Computed values

r²SCAN run on tetragonal CdZnSi2As4 (No. 82) finished: energy of formation = -0.23 eV/atom
LDA run on rhombohedral Li4CaSb2 (No. 166) finished: energy of formation = -0.82 eV/atom
rVV10 run on TiS3 (P21/m) finished: energy of formation = -1.13 eV/atom
optB88-vdW run on tetragonal Y3LiCu2 (No. 123) finished: energy of formation = -0.17 eV/atom
r²SCAN run on CaTiO3 (R-3) finished: energy of formation = -3.40 eV/atom; vs experiment: CaTiO3 (β): formation enthalpy = -1660.6 kJ/mol (298 K)
rVV10 run on trigonal TaNb3Ti2C3 (No. 156) (remark: doubtful: it includes the strain energy of another functional's geometry) finished: energy of formation = -0.53 eV/atom
HSE06 run on Mg4RhAg (P4/mmm) finished: energy of formation = -0.34 eV/atom
r²SCAN run on rhombohedral Mg3CdO4 (No. 166) finished: energy of formation = -2.55 eV/atom
HSE06 run on trigonal dititanium carbide (No. 164) (remark: doubtful: it includes the strain energy of another functional's geometry) finished: energy of formation = -0.75 eV/atom
PBEsol run on trigonal Li3Lu2ScS6 (No. 162) finished: energy of formation = -1.83 eV/atom
rev-vdW-DF2 run on monoclinic BaSr3I4Br4 (No. 6) (remark: doubtful: it includes the strain energy of another functional's geometry) finished: energy of formation = -2.27 eV/atom
r²SCAN+SOC run on tetragonal ScZnAg2 (No. 99) finished: energy of formation = -0.18 eV/atom
HSE06 run on cubic Sr6SnGeO2 (No. 225) finished: energy of formation = -1.51 eV/atom
PBEsol+D3 run on tetragonal Hg2SnSiP4 (No. 82) (remark: doubtful: it includes the strain energy of another functional's geometry) finished: energy of formation = -0.09 eV/atom
PBEsol run on tetragonal LaScPd2 (No. 123) finished: energy of formation = -0.77 eV/atom
r²SCAN run on cubic MgLuCu2 (No. 225) finished: energy of formation = -0.19 eV/atom